DFT results

Q: What does r²SCAN+rVV10 give for orthorhombic ScAlN2(100) [wurtzite (11-20)] on a tetragonal InGaSb2(100) [zincblende (110)] substrate?
A: The work per unit area to separate the interface into two free surfaces is 0.830 J m⁻², the shortest film–substrate distance is 1.91 Å and the interface dipole potential step ΔV is -0.184 eV.

Task: estimate the r²SCAN with hybrid band edges result for a-Y0.5Zr0.5O1.27N0.32 deposited on 4H-SiC (remark: a learned potential made the glass; this method failed a lab check: barrier for electrons).
Answer: conduction band offset (Y0.5Zr0.5O1.27N0.32 relative to 4H-SiC) -0.0540 eV